| crystal | symmetry | method | result |
|---|---|---|---|
| CuYBaSe3 | Cmcm | HSE06 | calculated least direct gap 2.10 eV; calculated band gap with spin-orbit coupling 1.71 eV |
| AgH7C5O2 | P21/c | HSE06 | calculated least direct gap 3.98 eV; calculated band gap with spin-orbit coupling 3.89 eV |
| AsSe2 | C2 | HSE06 | calculated least direct gap 1.98 eV |
| SnBa2 | Pnma | r2SCAN+rVV10 | calculated least direct gap 0.23 eV |